Simulation summary

| Compound | Case | Functional | Remark | Result |
|---|---|---|---|---|
| [Cu(C6H5N3)(H2O)5]²⁺(aq) | octahedral, doublet, ligand bound by 1 ring N, protonated at ring N; ligand, in any protonation state: benzotriazole | ωB97M-V/SMD//B3LYP-D4 with no outer waters | a structure keeps a stray imaginary mode | Cu–ligand Wiberg bond order (ring N donor) 0.26; WBI_min(Cu–OH2) 0.07; largest Wiberg index between copper and any aqua ligand 0.18 |
| aqueous [Cu(C5H5N)(H2O)4]²⁺ | square pyramidal, doublet, ligand bound by 1 ring N; ligand, in any protonation state: pyridine | ωB97M-V/SMD//B3LYP-D4 with no outer waters | - | Cu–ligand Wiberg bond order (ring N donor) 0.28; WBI_min(Cu–OH2) 0.07; largest Wiberg index between copper and any aqua ligand 0.18 |
| aqueous-phase [Cu(C7H6N2)(H2O)2]+ | distorted T-shaped, singlet, ligand bound by 1 ring N, protonated at ring N; ligand, in any protonation state: benzimidazole | ωB97M-V/SMD//B3LYP-D4 with no outer waters | - | Cu–ligand Wiberg bond order (ring N donor) 0.28; WBI_min(Cu–OH2) 0.06; largest Wiberg index between copper and any aqua ligand 0.17 |
| aqueous-phase [Cu(C3H4N2)(OH)(H2O)3]+ | square pyramidal, doublet, ligand bound by 1 ring N, protonated at ring N; ligand, in any protonation state: imidazole | ωB97M-V/SMD//B3LYP-D4 with no outer waters | - | Cu–ligand Wiberg bond order (ring N donor) 0.26; Wiberg bond index (WBI) between Cu and the hydroxo ligand 0.35; WBI_min(Cu–OH2) 0.06; largest Wiberg index between copper and any aqua ligand 0.14 |